crystal; space group; case; theory; cleavage energy [J/m2]
Sn3Se2S4; P-1, triclinic; two-dimensional (2D) nanosheet, 2 ML; r2SCAN+D3(BJ); 0.29
CdSn2O2Br2; C2/m; sheet, 1 layer; r2SCAN+rVV10; 0.28
MgI2; P3m1, trigonal; two-dimensional (2D) nanosheet, 4 ML; r2SCAN+D3(BJ)+SOC; 0.20
ordered In0.5Al0.5Cl3; C2, monoclinic; two-dimensional (2D) nanosheet, 3 ML; MACE-MPA-0+D3(BJ) (machine-learned potential); 0.21
HgTeSe2; C2/m, monoclinic; two-dimensional (2D) nanosheet, 5 ML; LDA; 0.51
LuSbI6; C2, monoclinic; two-dimensional (2D) nanosheet, number of layers: 1; r2SCAN+D3(BJ); 0.17
PoHgSe2; C2/m, monoclinic; two-dimensional (2D) nanosheet, number of layers: 1; HSE06+D3; 0.36
Lu2SnCl2; P-3m1; sheet, 1 layer; rev-vdW-DF2; 0.21
CoSeBr; Pmmn, orthorhombic; two-dimensional (2D) nanosheet, number of layers: 1; rVV10; 0.37
InGeS3; P-31m, trigonal; two-dimensional (2D) nanosheet, 2 ML; HSE06+D3; 0.21
MnCoS2; P-4m2, tetragonal; two-dimensional (2D) nanosheet, 3 ML; rev-vdW-DF2; 0.40
BiSb5SeTe8; Cm; sheet, 1 layer; HSE06+D3; 0.25